Crystal  System  Method  Remark  Forward activation barrier from the adsorbed reactant [eV]
the reaction chain-C6* → CCCC* + C2* on Si-terminated CoSi2(111)  chain-C6: a chain of bare carbon atoms  r2SCAN+rVV10//rev-vdW-DF2  the same calculation in rev-vdW-DF2 missed its lab check; the surface itself rearranges  1.24